First-principles data

tetragonal Ca4Mg5Sc in P4/mmm by MACE-MPA-0 (machine-learned potential) -> formation enthalpy -0.1 eV/atom
Hf5ZrC4N2 in P3m1, Cl substituting for C (site 1 of 4), 1 in 16 by r²SCAN+SOC (remark: doubtful: it includes the strain energy of another functional's geometry) -> ΔE_sub 3.3 eV